Computed values

Ta segregated at the Σ9 (114)[1-10] symmetric tilt grain boundary in bcc W, one segregated atom for every 0.85 nm² of boundary
functional: DFT (PBEsol)
remark: the same calculation in r2SCAN missed its lab check
E_seg,min (from a bulk W substitutional site, negative if bound): -0.62 eV